At the HISS level, the Ag₂AlTe₃ (010) surface [Cc, No. 9] (film thickness 19.9 Å) (remark: doubtful: it includes the strain energy of another functional's geometry) shows a surface energy γ of 0.38 J/m^2.
At the rigid-ion Morse (force field) level, the anticotunnite lithium oxide (001) surface (film thickness 14.6 Å) shows a surface energy γ of 0.84 J/m^2.
According to LDA, the RuGeSi (001) surface [P4/nmm, No. 129] (film thickness 5.4 Å) (remark: doubtful: it includes the strain energy of another functional's geometry) has a surface energy γ of 1.34 J/m^2.
At the HISS level, the HfTi₂Al₄ (101) surface [I4/mmm, No. 139] (film thickness 12.4 Å) (remark: doubtful: it includes the strain energy of another functional's geometry) shows a surface energy γ of 1.95 J/m^2.
At the r2SCAN level, the HfV₆Ge₆ (101̄1) surface [P6/mmm, No. 191] (film thickness 3.9 Å) shows a surface energy γ of 1.73 J/m^2.
According to r2SCAN, the K₂PdTe₂ (100) surface [Immm, No. 71] (film thickness 12.0 Å) has a surface energy γ of 0.61 J/m^2.
At the LDA level, the B1 americium phosphide (001) surface (film thickness 16.8 Å) shows a surface energy γ of 1.04 J/m^2.
According to LDA, the (010) surface of HfRhSi [Pnma] (7.8 Å film) (remark: doubtful: it includes the strain energy of another functional's geometry) has a surface energy γ of 2.92 J/m^2.
According to HISS, the HfNi₂Si₂ (100) surface [P4/nmm, No. 129] (film thickness 5.5 Å) (remark: doubtful: it includes the strain energy of another functional's geometry) has a surface energy γ of 2.36 J/m^2.
At the r2SCAN+SOC level, the (10-10) surface of Sc3RuPt2 [P-3m1] (7.9 Å film) (remark: doubtful: it includes the strain energy of another functional's geometry) shows a surface energy γ of 1.73 J/m^2.
At the BEEF-vdW level, the ordered ZrSb₀.₅P₀.₅ (112̄0) surface [P6₃/mmc, No. 194] (film thickness 3.8 Å) (remark: doubtful: it includes the strain energy of another functional's geometry) shows a surface energy γ of 1.21 J/m^2.
According to HSE06, the La₂PdGe₂ (010) surface [C2/m, No. 12] (film thickness 4.4 Å) (remark: doubtful: it includes the strain energy of another functional's geometry) has a surface energy γ of 1.10 J/m^2.
At the PET-OMat-S (machine-learned potential) level, the Ru₂Co₂NiSi₁₀ (100) surface [C2/m, No. 12] (film thickness 9.1 Å) shows a surface energy γ of 1.66 J/m^2.
According to MACE-MPA-0 (machine-learned potential), the La₂Ni₄P₃ (100) surface [I4̄m2, No. 119] (film thickness 5.9 Å) has a surface energy γ of 1.34 J/m^2.
According to r2SCAN+SOC, the HfZr₃Nb (010) surface [P1̄, No. 2] (film thickness 7.0 Å) (remark: doubtful: it includes the strain energy of another functional's geometry) has a surface energy γ of 1.67 J/m^2.
At the HISS level, the Ag₄Al (110) surface [I4/m, No. 87] (film thickness 9.0 Å) (remark: doubtful: it includes the strain energy of another functional's geometry) shows a surface energy γ of 1.07 J/m^2.
At the r2SCAN+SOC level, the Cs₂PoCl₂Br₄ (101) surface [I4/mmm, No. 139] (film thickness 18.8 Å) (remark: doubtful: it includes the strain energy of another functional's geometry) shows a surface energy γ of 0.07 J/m^2.
According to PBEsol, the (001) surface of VNiGe [P21/m] (20.1 Å film) has a surface energy γ of 2.95 J/m^2.
At the HSE06 level, the CoNi₄Cu₃ (112̄0) surface [P3m1, No. 156] (film thickness 3.7 Å) (remark: doubtful: it includes the strain energy of another functional's geometry) shows a surface energy γ of 1.59 J/m^2.
At the LDA level, the Ti₄InGeN₂ (112̄0) surface [P6̄m2, No. 187] (film thickness 7.6 Å) (remark: doubtful: it includes the strain energy of another functional's geometry) shows a surface energy γ of 2.23 J/m^2.
According to r2SCAN, the TaW₄Ir₅ (110) surface [P4/mmm, No. 123] (film thickness 5.9 Å) has a surface energy γ of 3.61 J/m^2.
At the SG4 level, the (100) surface of Mg2Ru2Sn [P4/mbm] (13.2 Å film) (remark: doubtful: it includes the strain energy of another functional's geometry) shows a surface energy γ of 1.71 J/m^2.
At the MS-B86bl level, the Cs₃RbNa₂As₂ (112̄0) surface [P3m1, No. 156] (film thickness 5.4 Å) (remark: doubtful: it includes the strain energy of another functional's geometry) shows a surface energy γ of 0.11 J/m^2.
At the BEEF-vdW level, the Sc₅ZrRu₆ (001) surface [Immm, No. 71] (film thickness 20.2 Å) (remark: doubtful: it includes the strain energy of another functional's geometry) shows a surface energy γ of 1.89 J/m^2.